Simulation summary

* amorphous mixed oxide of indium, gallium and zinc in the atomic proportions 1:3:2, O atom (bonded to 2 Ga and 1 Zn at 1.86 to 2.04 Å), defect-free, quenched sample 4: r²SCAN with semicore states (remark: such values missed their lab check; a learned potential made the glass) quadrupole coupling C_Q of ¹⁷O -6.16 MHz
* gas-phase dissociative ionization e⁻ + pyrazine → C4H3N2⁺ (SMILES [c]1cnccn1) + H + 2 e⁻: PBE0-D3(BJ)//ωB97X-D3(BJ) thermochemical threshold energy at 0 K 12.50 eV
* gas-phase dissociative electron attachment e⁻ + Si(OMe) → Si + OCH3⁻: ωB97M-V//ωB97X-D3(BJ) (remark: not checked against measurements) thermochemical threshold energy at 0 K 3.08 eV
* bare Ru(0001), ordered monolayer of the alkyne C8H6 (R-C≡CH → RCC* + ½ H2, R = phenyl), 3.97 molecules per nm², 2 per cell: rev-vdW-DF2 mean number of bonds to the surface 6 per molecule, mean bond length from the molecule's C to the surface's Ru 2.17 Å
* gaseous Zr(SiH3)Cl3, name: trichloro(silyl)zirconium: PBE0-D3(BJ)//ωB97X-D3(BJ) (remark: not checked against measurements) vertical ionization energy 9.46 eV, adiabatic ionization energy 8.79 eV, vertical electron affinity 1.39 eV, adiabatic electron affinity 1.80 eV, anion vertical detachment energy 2.19 eV
* gas-phase dissociative electron attachment e⁻ + BCl2(NEtMe) → BCl(NEtMe) + Cl⁻: r²SCAN-D4//ωB97X-D3(BJ) (remark: not checked against measurements) thermochemical threshold energy at 0 K 1.43 eV
* non-polar orthorhombic (Pbcn) HfO2 with La on 6.25% of the cation sites and Mo on 3.12% of the cation sites, stress-free, one quasi-random Hf29La2MoO64 cell: HSE06 on r²SCAN+rVV10 geometries (remark: not checked against measurements) energy relative to the polar Pca21 phase -0.2 meV per formula unit
* gas-phase dissociative ionization e⁻ + InCpMe2 → InMe2 + Cp⁺ + 2 e⁻: PBE0-D3(BJ)//ωB97X-D3(BJ) (remark: not checked against measurements) thermochemical threshold energy at 0 K 10.76 eV
* CF$_2$ on the clean Ti-terminated TiN(111) surface, coverage 1.08 per nm², intact: rev-vdW-DF2 (remark: at best metastable, as a reacted form is lower in r2SCAN+rVV10) shortest bond from adsorbate C to surface Ti 2.08 Å
* amorphous SiO$_2$ with an OH coverage of 4.1 nm⁻², etch step (*O)SiF3 + HCl(g) → *OH + SiClF3(g) (HCl breaking the last Si-O back bond; once the site has reacted with 2 HF), at a site where one Si atom starts bonded to F at 1.57, F at 1.57, F at 1.57, O at 1.59 Å, 1.45 nm² cell: rev-vdW-DF2//r²SCAN+rVV10 (remark: r2SCAN+rVV10 missed its lab check on barriers; one patch of a glass that a learned potential made; one site of one small amorphous model; the surface is metastable, as it has a lower form) activation barrier (from the adsorbed state) 1.50 eV, transition-state energy (relative to the separated reactants) 0.94 eV, reverse barrier (from the adsorbed products) 0.62 eV
* α-PbO$_2$-phase TiO$_2$ with 2 La on the Ti sublattice and 2 F on the O sublattice per 8-f.u. supercell, lowest arrangement found, stress-free, space group P-1: HSE06 on r²SCAN+rVV10 geometries (remark: not checked against measurements; the α-PbO2-type cell is partly reconstructed; the α-PbO2-type cell's phonons weren't tested) theoretical band gap 4.38 eV
* zinc blende AlN with Yb on 25% of the cation sites, stress-free, one quasi-random Al36Yb12N48 cell: LDA (remark: not checked against measurements) energy relative to the wurtzite phase 105.6 meV per formula unit